Compound & Space group & Case & Functional & Remark & Conduction band minimum below the vacuum level [eV] & lab value \\
\hline
Bi2Te2Se & P2_1/m & (010) facet, 8.7 Å film & HISS & - & 4.70 & - \\
K4HgP2 & R-3m & (11-20) facet, 14.0 Å film & PBEsol & - & 2.24 & - \\
V2Pt3S3Se7 & Cm & atomically thin sheet, 2 layers & HSE06+D3(BJ) & doubtful & 4.96 & - \\
CaY2Se4 & Imma & (110) facet, 11.6 Å film & PBEsol & - & 3.79 & - \\
InGa4AsSb4 & Imm2 & (100) facet, 8.7 Å film & PBEsol & - & 4.01 & - \\
Sr2Cu2CoO2S2 & I4/mmm & (100) facet, 5.7 Å film & HSE06 & doubtful & 2.92 & - \\
Bi3InSb2Te9 & Cm & atomically thin sheet, 1 layer & LDA & doubtful & 4.71 & - \\
BeHg5Te6 & Cm & (010) facet, 20.2 Å film & BLYP & - & 4.32 & - \\
Cd3O2Cl2 & P2_1/c & (001) facet, 6.0 Å film & PBEsol & - & 4.84 & - \\
RbErO2 & R-3m & (11-20) surface, 5.2 Å film & PBEsol & - & 2.50 & - \\
CdS & R3m & (11-20) facet, 8.2 Å film & PBEsol & - & 4.29 & CdS (P63mc): electron affinity = 4.5 eV \\
IrAsTe & P2_1/c & (001) facet, 15.5 Å film & LDA & - & 4.82 & - \\
Zn5SSe3Te & R3m & (11-20) facet, 4.0 Å film & r²SCAN & - & 3.02 & - \\
TaAsO5 & - & (100) film, about 10 Å thick (on the ordered crystal's own axes), with S for the outermost O & MS0 & - & 4.90 & - \\
CdZn2Se2Te & P3m1 & (11-20) surface, 8.4 Å film & SCAN+rVV10 & - & 3.89 & - \\
BaCeN2 & P63/mmc & (11-20) surface, 5.5 Å film & PBEsol & - & 1.45 & - \\